Be2SnSiSb2As2 (space group P1); PBEsol0; energy of mixing from Be2SnSiAs4 and Be2SnSiSb4 in the I-4 structure 18.07 meV/atom